{"compound": "Ba2YAlS5", "space_group": "Cmc21", "method": "r2SCAN+rVV10", "average second-order on-site IFC of Ba atoms [N/m]": 81, "average second-order on-site IFC of Y atoms [N/m]": 148, "average second-order on-site IFC of Al atoms [N/m]": 182, "average second-order on-site IFC of S atoms [N/m]": 107}
{"compound": "B2C2La", "space_group": "P4/mbm, tetragonal", "method": "r2SCAN", "average second-order on-site IFC of La atoms [N/m]": 144, "average second-order on-site IFC of B atoms [N/m]": 361, "average second-order on-site IFC of C atoms [N/m]": 391}
{"compound": "AlBiNi2Zr2", "space_group": "I-42d, tetragonal", "method": "r2SCAN", "average second-order on-site IFC of Zr atoms [N/m]": 176, "average second-order on-site IFC of Ni atoms [N/m]": 138, "average second-order on-site IFC of Al atoms [N/m]": 127, "average second-order on-site IFC of Bi atoms [N/m]": 179}
{"compound": "Ag2HgGeTe2Se2", "space_group": "C2", "method": "r2SCAN+rVV10", "average second-order on-site IFC of Ag atoms [N/m]": 54, "average second-order on-site IFC of Hg atoms [N/m]": 56, "average second-order on-site IFC of Ge atoms [N/m]": 170, "average second-order on-site IFC of Te atoms [N/m]": 109, "average second-order on-site IFC of Se atoms [N/m]": 114}
{"compound": "Ti3Sb", "space_group": "Pm-3n", "method": "r2SCAN", "average second-order on-site IFC of Ti atoms [N/m]": 118, "average second-order on-site IFC of Sb atoms [N/m]": 142}
{"compound": "Th3P4-type La3Te4", "method": "r2SCAN+rVV10", "average second-order on-site IFC of La atoms [N/m]": 68, "average second-order on-site IFC of Te atoms [N/m]": 78}
{"compound": "InO5PV", "space_group": "P-1, triclinic", "method": "r2SCAN+U", "average second-order on-site IFC of In atoms [N/m]": 150, "average second-order on-site IFC of V atoms [N/m]": 330, "average second-order on-site IFC of P atoms [N/m]": 977, "average second-order on-site IFC of O atoms [N/m]": 314}
{"compound": "I3PbRb", "space_group": "Pnma, orthorhombic", "method": "r2SCAN+rVV10", "average second-order on-site IFC of Rb atoms [N/m]": 18, "average second-order on-site IFC of Pb atoms [N/m]": 56, "average second-order on-site IFC of I atoms [N/m]": 36}
{"compound": "Ga2AlSb3", "space_group": "I-4m2", "method": "r2SCAN+rVV10", "average second-order on-site IFC of Ga atoms [N/m]": 130, "average second-order on-site IFC of Al atoms [N/m]": 138, "average second-order on-site IFC of Sb atoms [N/m]": 152}
{"compound": "Al2Ca3Ge3O12 garnet", "method": "r2SCAN", "average second-order on-site IFC of Ca atoms [N/m]": 160, "average second-order on-site IFC of Al atoms [N/m]": 275, "average second-order on-site IFC of Ge atoms [N/m]": 582, "average second-order on-site IFC of O atoms [N/m]": 259}
{"compound": "ilmenite NaO3Sb", "method": "r2SCAN", "average second-order on-site IFC of Na atoms [N/m]": 56, "average second-order on-site IFC of Sb atoms [N/m]": 597, "average second-order on-site IFC of O atoms [N/m]": 233}
{"compound": "BaCsS4V", "space_group": "Pnma, orthorhombic", "method": "r2SCAN+rVV10", "average second-order on-site IFC of Cs atoms [N/m]": 29, "average second-order on-site IFC of Ba atoms [N/m]": 65, "average second-order on-site IFC of V atoms [N/m]": 419, "average second-order on-site IFC of S atoms [N/m]": 125}